Simulation summary

Q: What does GGA-PBEsol give for B4Al3Sb4As3 in Imm2?
A: The formation energy is 0.24 eV/atom.

Task: estimate the rSCAN result for BaRuGeO6 in P312 (remark: doubtful: it includes the strain energy of another functional's geometry).
Answer: formation energy -1.83 eV/atom

Task: estimate the TM result for ZrTi4Co in P4/mmm (remark: doubtful: it includes the strain energy of another functional's geometry).
Answer: formation energy -0.11 eV/atom

Q: What does GGA-PBEsol give for HfNi5As in P4/mmm?
A: The formation energy is -0.40 eV/atom.

Q: What does GGA-PBEsol give for Nb3Pd4Si4 in Immm?
A: The formation energy is -0.63 eV/atom.

Q: What does optB88-vdW give for MoCu in Pmma (remark: doubtful: it includes the strain energy of another functional's geometry)?
A: The formation energy is 0.24 eV/atom.

Q: What does LDA give for Ba6Mn2N6O in R-3 (remark: doubtful: it includes the strain energy of another functional's geometry)?
A: The formation energy is -1.24 eV/atom.

Q: What does r²SCAN give for VCr2MgB4 in Pmmm?
A: The formation energy is -0.40 eV/atom.